DFT-LDA gives Ag2V3S6Te [P-62m] (+2.4% uniaxial strain along [1-100]) a DOS near EF (about ±0.4 eV) of 0.475 states/eV per atom.